Simulation summary

Q: What does PBE give for tetragonal AlScLa2O6 (I4/m, #87)?
A: The hole conductivity effective mass (directional harmonic mean) is 0.998 m_0.

Q: What does PBEsol give for orthorhombic Ga2Sc2YN5 (Immm, #71)?
A: The hole conductivity effective mass (directional harmonic mean) is 0.398 m_0.

Task: estimate the LDA result for Pb2ZrGeO6 (Pmm2).
Answer: hole conductivity effective mass (directional harmonic mean) 0.518 m_0

Task: estimate the PBE result for a sheet of WS2.
Answer: hole conductivity effective mass (directional harmonic mean) 0.411 m_0

Q: What does MS2 give for rhombohedral lanthanum lutetium oxide (R-3c, #167)?
A: The hole conductivity effective mass (directional harmonic mean) is 0.968 m_0.

Task: estimate the GLLB-SC result for orthorhombic BeBrCl (Ima2, #46) (+1% uniaxial strain along [001]) (remark: doubtful).
Answer: hole conductivity effective mass (directional harmonic mean) 1.833 m_0

Q: What does PBE give for Na4LiH5 (I4/mmm)?
A: The hole conductivity effective mass (directional harmonic mean) is 0.809 m_0, the shear modulus (VRH average) is 21.04 GPa, the polycrystalline Young's modulus (Hill) is 49.08 GPa, the elastic constant C11 is 54.34 GPa and the elastic constant C12 is 5.82 GPa.

Task: estimate the PBEsol result for cubic perovskite strontium titanate (+2% biaxial strain in the (001) plane) (remark: doubtful).
Answer: hole conductivity effective mass (directional harmonic mean) 1.169 m_0

Task: estimate the PBEsol result for monoclinic ordered Ga0.25Al0.75N (Cm, #8) (-1% biaxial strain in the (001) plane).
Answer: hole conductivity effective mass (directional harmonic mean) 0.679 m_0, energy difference ΔE with respect to the unstrained lattice 2.684 meV atom⁻¹ and mean in-plane stress (negative in compression) -3.950 GPa

Q: What does PBE+D3(BJ) give for monoclinic GeSi2O6 (C2, #5) (+1% biaxial strain in the (001) plane) (remark: doubtful)?
A: The hole conductivity effective mass (directional harmonic mean) is 3.301 m_0.

Q: What does PBE give for orthorhombic bismuth tungstate (Cmce, #64) (remark: doubtful)?
A: The hole conductivity effective mass (directional harmonic mean) is 1.704 m_0.

Task: estimate the GLLB-SC result for orthorhombic ordered Hf0.5Zr0.5O2 (Cmmm, #65) (+0.5% biaxial strain in the (001) plane).
Answer: hole conductivity effective mass (directional harmonic mean) 2.387 m_0